Computed values

Within r²SCAN, BeHfN2 (01-12) (space group P3m1) is found to have a specific surface energy of 1.45 J/m^2.

Within r²SCAN, half-Heusler NiZnSb (110) (without spin polarization) is found to have a specific surface energy of 1.04 J/m^2.

Within r²SCAN, RuSeS (110) (space group Pmn2_1) is found to have a specific surface energy of 0.93 J/m^2.

Within r²SCAN, Sr12GdBi10Cu12ScS36 (11-1) (space group Pm) (remark: perhaps lowered by a distortion) is found to have a specific surface energy of 0.51 J/m^2.